Calculated properties

HSE06 predicts that RuAgZn2 (P4/mmm) (on the lattice of RuCuZn2) (remark: doubtful) has an average band velocity magnitude at E_F of 6.463 10⁵ m/s.
PBEsol+SOC predicts that α-VIr has an average band velocity magnitude at E_F of 2.616 10⁵ m/s.
LDA (VWN) gives hcp cobalt (P63/mmc) (remark: doubtful) an average band velocity magnitude at E_F of 3.395 10⁵ m/s.
OFR2 gives ZrRuAg2 (P4/mmm) (remark: doubtful) an average band velocity magnitude at E_F of 4.863 10⁵ m/s.